Simulation summary

## aluminum nitride, carbon-germanium pair (C_N–Ge_Al), charge state 0, Cs symmetry
DFT (r2SCAN) results
bond length C-Ge (at the defect): 1.847 Å
net spin moment: 0 μB